Computed values

| compound | space group | system | method | remark | result |
|---|---|---|---|---|---|
| rhombohedral Bi | R-3m | (0001) surface, 7.8 Å film | DFT (PBEsol) | doubtful | density of states within about 0.2 eV of the Fermi level 0.119 states/eV per atom |
| NiFe2Ru | P4/mmm, No. 123 | - | DFT (PBEsol) | - | density of states within about 0.2 eV of the Fermi level 1.667 states/eV per atom; mean Fermi velocity 1.845 10⁵ m/s; spin polarisation near the Fermi level -26.56 %; largest spin moment on one atom 2.858 μB |
| CuSnAs2 | I-42d | (110) surface, 8.2 Å film | r2SCAN meta-GGA | - | density of states within about 0.2 eV of the Fermi level 0.408 states/eV per atom |
| BeNi | Pm-3m | (110) surface, 7.3 Å film | DFT (PBEsol) | - | density of states within about 0.2 eV of the Fermi level 0.480 states/eV per atom |
| CoCu4 | C2/m | (100) surface, 14.6 Å film | DFT (PBEsol) | - | density of states within about 0.2 eV of the Fermi level 0.788 states/eV per atom; spin polarisation near the Fermi level -56.79 %; largest spin moment on one atom 1.576 μB |
| (1 1 1) Cd3Au surface | Pm-3m, No. 221 | 9.8 Å film | DFT (PBE) | doubtful | density of states within about 0.2 eV of the Fermi level 0.325 states/eV per atom |
| WNi4 | I4/m | (110) surface, 8.0 Å film | DFT (PBEsol) | - | density of states within about 0.2 eV of the Fermi level 1.161 states/eV per atom |
| (0 1 0) VTiSi4 surface | Amm2, No. 38 | 3.5 Å film | DFT (PBE) | - | density of states within about 0.2 eV of the Fermi level 1.216 states/eV per atom |
| NbSTe | R3m, No. 160 | two-dimensional (2D) nanosheet, 2 layers | PBE+D3(BJ) | - | density of states within about 0.2 eV of the Fermi level 1.044 states/eV per atom |
| AlCuSe2 | Amm2, No. 38 | - | rev-vdW-DF2 | - | density of states within about 0.2 eV of the Fermi level 0.200 states/eV per atom; mean Fermi velocity 8.461 10⁵ m/s |
| Ag2Ni3Sn2 | Cm | - | r2SCAN meta-GGA | - | density of states within about 0.2 eV of the Fermi level 0.594 states/eV per atom |
| (0 0 1) Pd2Pt surface | I4/mmm, No. 139 | 11.9 Å film | r2SCAN meta-GGA | - | density of states within about 0.2 eV of the Fermi level 1.802 states/eV per atom |
| MnP-type NiSi | Pnma | (001) surface, 11.3 Å film | RPBE | - | density of states within about 0.2 eV of the Fermi level 0.404 states/eV per atom |
| (10-11) Ag surface | R-3m, No. 166 | 12.3 Å film | SCC-DFTB (tight binding) | - | density of states within about 0.2 eV of the Fermi level 0.331 states/eV per atom |
| NiPdCoFe3 | Amm2, No. 38 | - | DFT (PBEsol) | - | density of states within about 0.2 eV of the Fermi level 0.851 states/eV per atom; spin polarisation near the Fermi level -42.76 %; largest spin moment on one atom 2.687 μB |
| (0 1 0) Mo2W surface | Fmmm, No. 69 | 4.4 Å film | DFT-LDA | - | density of states within about 0.2 eV of the Fermi level 1.056 states/eV per atom |
| (1 0 0) ZrHfN surface | Pmn21, No. 31 | 6.5 Å film | r2SCAN meta-GGA | - | density of states within about 0.2 eV of the Fermi level 0.799 states/eV per atom |
| PbPd2Y2 | P4/mbm, No. 127 | - | rev-vdW-DF2 | doubtful | density of states within about 0.2 eV of the Fermi level 0.568 states/eV per atom |
| (1 0 1) Cu2GeSe4 surface | I-42m, No. 121 | 14.3 Å film | DFT-LDA | - | density of states within about 0.2 eV of the Fermi level 0.656 states/eV per atom |
| VMn | Pm-3m | (110) surface, 6.1 Å film | DFT-LDA | doubtful | density of states within about 0.2 eV of the Fermi level 1.156 states/eV per atom |
| Au | - | (110) surface slab, about 9 Å thick, with Ag for the outermost Au | DFT (PBE) | - | density of states within about 0.2 eV of the Fermi level 0.324 states/eV per atom |
| (0 1 0) Ni2CoFe5 surface | Cmm2, No. 35 | 7.7 Å film | DFT (PBEsol) | - | density of states within about 0.2 eV of the Fermi level 1.042 states/eV per atom; spin polarisation near the Fermi level -43.55 %; largest spin moment on one atom 2.858 μB |
| (1 1 0) Sn4Pd surface | Ccce, No. 68 | 8.4 Å film | WC | - | density of states within about 0.2 eV of the Fermi level 0.422 states/eV per atom |
| Zr6CN5 | Cmmm | (010) surface, 6.9 Å film | DFT (PBE) | - | density of states within about 0.2 eV of the Fermi level 0.255 states/eV per atom |